formula  space group  method  density of states within about 0.4 eV of the Fermi level [states/eV per atom]
Sn3Si5  P3m1, #156  DFT-LDA  0.210